We ran DFT (LDA) on the (001) surface of thenardite (Na2SO4) (Fddd) (6.2 Å film) and found that its conduction band minimum below the vacuum level is 2.82 eV. When the (010) surface of ZnCd2Hg3S3Te3 (Cm) (13.0 Å film) is calculated with hybrid DFT (HSE06), the conduction band minimum below the vacuum level is 4.47 eV. We ran HSE06@PBE on a (010)-oriented surface of InGaAlAs3 (Imm2) (4.2 Å film) and found that its conduction band minimum below the vacuum level is 3.60 eV. We ran PBE0@PBE on the (110) surface of beta-cristobalite SiO2 (I-42d) (7.1 Å film) and found that its conduction band minimum below the vacuum level is 3.41 eV. When SiO2 (amorphous) is measured, the electron affinity is 0.9 eV (300 K, approximate). When a (100)-oriented surface of tin dioxide (P42/nmc) (14.4 Å film) is calculated with hybrid DFT (HSE06), the conduction band minimum below the vacuum level is 5.98 eV. In experiments on SnO2 (P42/mnm), the electron affinity is 4.8 eV. When the (100) surface of Be2Cd3S4Te (I-4m2) (7.7 Å film) is calculated with DFT-PBEsol, the conduction band minimum below the vacuum level is 3.79 eV. When a slab cut parallel to the (110) plane of cadmium oxide (about 14 Å thick) is calculated with PBE+D2, the conduction band minimum below the vacuum level is 5.35 eV. When a (11-20)-oriented surface of wurtzite copper(I) chloride (9.3 Å film) is calculated with PBE+D3(BJ), the conduction band minimum below the vacuum level is 3.83 eV. When a 2D form of beryllium chloride (P-3m1) (2 layers) is calculated with HSE06@PBE, the conduction band minimum below the vacuum level is 1.23 eV. We ran DFT-PBEsol on a (0001)-oriented surface of alpha-quartz germania (9.6 Å film) and found that its conduction band minimum below the vacuum level is 5.06 eV. We ran DFT-PBE on a (110)-oriented surface of gallium arsenide (12.2 Å film) and found that its conduction band minimum below the vacuum level is 4.04 eV. Experimentally, the (110) surface of GaAs (F-43m) has an electron affinity of 4.07 eV (single crystal, (110) face, photoelectric threshold minus gap). When a 2D form of HfZr2Se6 (R-3) (2 layers) is calculated with HSE06@PBE, the conduction band minimum below the vacuum level is 4.70 eV. When a (010)-oriented surface of MgZnO2 (Cm) (4.9 Å film) is calculated with DFT (LDA), the conduction band minimum below the vacuum level is 3.85 eV. When the (100) surface of rutile HfO2 (P42/mnm) (4.8 Å film) is calculated with DFT-PBEsol, the conduction band minimum below the vacuum level is 3.35 eV. Experiment gives HfO2 (phase not stated) an electron affinity of 2.5 eV. We ran DFT (LDA) on a (11-20)-oriented surface of Zn2AsBr (R3m) (10.1 Å film) and found that its conduction band minimum below the vacuum level is 4.47 eV. We ran HSE06@PBE on a (11-20)-oriented surface of SnSiC2 (R3m) (5.0 Å film) and found that its conduction band minimum below the vacuum level is 4.41 eV. We ran DFT (r2SCAN) on a (100)-oriented surface of GaAl4Sb5 (Imm2) (8.7 Å film) and found that its conduction band minimum below the vacuum level is 4.05 eV. When a (11-20)-oriented surface of BaSrF4 (R-3m) (8.6 Å film) is calculated with revPBE, the conduction band minimum below the vacuum level is 0.89 eV. We ran DFT (r2SCAN) on a (11-20)-oriented surface of rhombohedral aluminum carbide (6.6 Å film) and found that its conduction band minimum below the vacuum level is 3.14 eV. We ran hybrid DFT (HSE06) on a 2D form of InGaSSe (R3m) (3 layers) (remark: doubtful) and found that its conduction band minimum below the vacuum level is 4.42 eV. When a (001)-oriented surface of rutile titanium dioxide (8.8 Å film) is calculated with HSE03, the conduction band minimum below the vacuum level is 3.40 eV. As measured, TiO2 (rutile, P42/mnm) has an electron affinity of 3.9 eV (approximate). We ran DFT-PBEsol on the (001) surface of galena (PbS) (Fm-3m) (6.0 Å film) and found that its conduction band minimum below the vacuum level is 3.00 eV. Experiment gives PbS (Fm-3m) an electron affinity of 4.6 eV (300 K). We ran DFT-PBE on a (11-20)-oriented surface of 2H-copper gallium oxide (P63/mmc) (6.0 Å film) and found that its conduction band minimum below the vacuum level is 4.26 eV. We ran r2SCAN+rVV10 on a 2D form of H2NiO2 (P-3m1) (2 layers) and found that its conduction band minimum below the vacuum level is 0.92 eV.